Calculated properties

At the DFT-HSE06 level, near-interfacial O_i defect in an a-HfO2/a-Al2O3 stack (interface 1, depth 1.8 Å into a-HfO2, CN(Al) = 2 and CN(O) = 1 for charge +2, CN(Al) = 4 for charge -2) (remark: one site in one model; a metastable level; not converged with the cell's size; its depth differs with its charge; this method missed its lab check; includes rebonding) shows an unrelaxed trap level (-1 → -2, initial-state geometry) above the valence band top of amorphous HfO2 of 3.27 eV, a lattice relaxation energy following the vertical -1 → -2 transition of 2.01 eV and a ΔQ (-1/-2) of 24.4 amu^½ Å.